| crystal | method | shortest bond from adsorbate Hf to surface N [Å] | shortest bond from adsorbate Hf to surface Hf [Å] | shortest bond from adsorbate Cl to surface Hf [Å] | Hf-Cl bond length within the adsorbate [Å] |
|---|---|---|---|---|---|
| HfCl2 adsorbate on the Hf/N-terminated HfN(100) facet | rev-vdW-DF2 | 2.08 | 3.12 | 2.67 | 2.45 |